{"formula": "monoclinic HfO2(-111) hydroxylated to 2.3 bridged and 2.3 terminal OH groups/nm²", "case": "surface Hf atom (bonded to 6 O, and to N of the adsorbate; 1.8 Å below the adsorbate-free surface's top heavy atom) beside intact adsorbed BuNH2, at a coverage of 0.76/nm²", "xc": "HSE06 ΔSCF on r2SCAN+rVV10 geometries", "remark": "its lab check passed, but had no case like this; less sure for a transition metal in a compound", "E_B(Hf 4f7/2) − E_B(substrate Hf 4f7/2) [eV]": 0.08}